DFT results

| compound | symmetry | system | functional | remark | result |
|---|---|---|---|---|---|
| Tl2LaCl5 | Pnma | (100) surface | r2SCAN+rVV10 | - | surface energy 0.28 J/m² |
| SrMgCdP₂(010) slab | No. 8 | - | DFT-PBEsol | - | surface energy 0.88 J/m² |
| Dy₃₁SbO₄₈ | No. 146 | - | DFT-r2SCAN | - | formation energy -3.82 eV per atom |
| MgVO₂ | No. 166 | - | DFT-r2SCAN | - | density 4.67 g/cm³; energy above competing phases 17 meV/atom; cohesive energy 5.62 eV/atom |
| Ca2Ir5Ga2 | R-3m | (0001) surface | DFT-r2SCAN | - | surface energy 1.78 J/m² |
| HgSi₇(P₂O₇)₈ | No. 147 | - | DFT-r2SCAN | - | density 3.16 g/cm³; energy above competing phases 48 meV/atom; cohesive energy 5.42 eV/atom |
| Gd₄Ge₃O₁₂ | No. 220 | - | a learned potential, on a structure that the potential relaxed and DFT didn't | - | volume by a learned potential, on a structure that it relaxed and DFT didn't 13.64 Å³ per atom; formation energy by a learned potential, on a structure that it relaxed and DFT didn't -2.974 eV per atom; energy above rivals by a learned potential, on a structure that it relaxed and DFT didn't 78 meV per atom |
| MgScZrTi₂N₅ | No. 160 | - | DFT-r2SCAN | - | magnetic moment 0.00 μB per atom |
| Rb₂KGaO(O₂)₂ | No. 2 | - | DFT-HSE06 | - | calculated band gap 4.63 eV |
| Sc₂CO | No. 227 | - | DFT-r2SCAN | - | volume 12.0 Å³ per atom |
| TlSr₂TaO₆ | No. 14 | vacant oxygen site | the study of a defect in DD-RSH-CAM (with r2SCAN's lattice and size correction) | - | defect's donor level by DD-RSH-CAM, below the conduction-band bottom 2.01 eV; defect's deepest level by DD-RSH-CAM, from the nearer band edge 2.01 eV |
| RbKLi₂O₂ | No. 12 | - | DFT-HSE06 | - | calculated least direct gap 4.10 eV |
| cobalt(II) telluride | No. 194 | - | DFT-r2SCAN | - | largest atomic moment 1.53 μB; magnetisation 0.00 T; size of the spin polarisation at Fermi level 0.00 %; lead of parallel spins over the best other order -10 meV per magnetic atom |
| CuTaO₃(110) slab | No. 12 | - | r2SCAN+U+rVV10 | - | surface energy 0.97 J/m² |
| BiIn₂Te₃ | No. 164 | - | r2SCAN+rVV10 | - | formation energy -0.31 eV per atom |
| K2Cu2HfTe4 | C2/m | - | DFT-r2SCAN | - | density 5.81 g/cm³; energy above competing phases 6 meV/atom; cohesive energy 3.61 eV/atom |
| KVO₃·H₂O | No. 62 | - | DFT-r2SCAN | - | formation energy -1.97 eV per atom |
| Mo₂SbAs₃Te₄ | No. 156 | - | r2SCAN+rVV10 | - | magnetic moment 0.00 μB per atom |
| MgAu₂Ga(101̄0) slab | No. 194 | - | DFT-r2SCAN | - | work function 4.14 eV |
| Fe₇Co₁₁ | No. 65 | - | DFT-r2SCAN | - | density 8.49 g/cm³; energy above competing phases 46 meV/atom; cohesive energy 4.83 eV/atom; states at Fermi level 0.60 per eV per atom |
| LaB₂C(011̄2) slab | No. 166 | - | DFT-r2SCAN | - | work function 2.87 eV |
| NbMo₂O₈ | No. 11 | - | r2SCAN+rVV10 | the magnetic order is undecided | largest atomic moment 0.34 μB; magnetisation 0.00 T; size of the spin polarisation at Fermi level 0.00 %; lead of parallel spins over the best other order -4 meV per magnetic atom |
| Hf₂CSb₂ | No. 164 | - | DFT-r2SCAN | - | density 9.51 g/cm³; energy above competing phases 47 meV/atom; cohesive energy 5.78 eV/atom; states at Fermi level 0.26 per eV per atom |
| Na₃GaAs₂ | No. 72 | - | DFT-HSE06 | - | calculated band gap 1.39 eV |
| Pr₆Dy₉H₄O₁₅F₁₁ | No. 38 | - | DFT-HSE06 | 4f levels left out | calculated least direct gap 3.71 eV; calculated band gap with spin-orbit coupling 3.69 eV |
| Ba₂CuMgO₂SeF | No. 129 | - | HSE06+D3 | - | volume 16.7 Å³ per atom |
| Ca₂C₃ | No. 205 | - | DFT-HSE06 | - | calculated least direct gap 2.99 eV |
| YBi(BO₃)₂ | No. 148 | - | DFT-r2SCAN | - | shear modulus 53 GPa; Young's modulus 140 GPa |
| Co(PO₂Cl₂)Cl·H₂O | No. 14 | - | r2SCAN+U+rVV10 | - | largest atomic moment 2.58 μB; magnetisation 0.00 T; lead of parallel spins over the best other order -6 meV per magnetic atom |
| Zr₁₃Nb₃N₁₆ | No. 187 | - | DFT-r2SCAN | - | energy above competing phases 49 meV/atom; states at Fermi level 0.21 per eV per atom |
| Pd4B | Pm | - | DFT-r2SCAN | - | shear modulus 51 GPa; Young's modulus 140 GPa |
| Sr₆Mn₂Fe₂O₁₃ | No. 65 | oxygen self-interstitial | DFT-r2SCAN | - | binding energy of one added O atom 1.20 eV; volume that one added O atom takes up -4.7 Å³; change of the cell's net moment with one O atom added 0.00 μB; size of the change of volume on adding one O atom 4.7 Å³ |